Crystal & Case & Theory & Remark & Ir 4f7/2 XPS peak position on a Fermi-referenced binding-energy scale calibrated with one measured line [eV] & Ir 4f7/2 core-level shift with respect to the substrate line [eV] \\
\hline
pristine Ir(111) & surface Ir atom (bonded to 9 Ir, and to Cl of the adsorbate; level with the adsorbate-free surface's top heavy atom; one of 6 alike) beside reacted Cl2 (split into 2 × Cl (on Ir)), 0.98 nm⁻² coverage & PBEsol ΔSCF on r²SCAN+rVV10 geometries & other products may be lower & 60.48 & -0.33 \\